DFT results

* the reaction cyclo[C(C(CH2)2)CHCHC(CH3)CHCH]* → cyclo[C(C(CH2)2)CCHC(CH3)CHCH]* + H* on Ru(10-15): RPBE//rev-vdW-DF2 (remark: not checked against measurements) Δ$_r$E for separately adsorbed species 0.23 eV
* elementary step CHCHCHCHCCH* + O* → CHCCHCHCCH* + OH* on Mo(111): rev-vdW-DF2 (remark: not checked against measurements) Δ$_r$E for separately adsorbed species -0.44 eV